DFT results

Formula, Case, Functional, Force pulling the Al(OH) fragment back toward the surface at 79.76 fs [eV/Å], Force pulling the Al(OH) fragment back toward the surface at 104.53 fs [eV/Å]
AlN(10-10) with a single OH on each outermost Al and a single H on each outermost N, "recoil ejection of Al(OH) from the surface, one run with Al(OH) recoiling as a unit at an initial 15.55 eV along the outward normal, bound to the surface by 3 Al–N bonds, its Al starting 2.16 Å below the uppermost atom, 0.93 nm² supercell at 0 K", r2SCAN molecular dynamics, 0.59, 0.02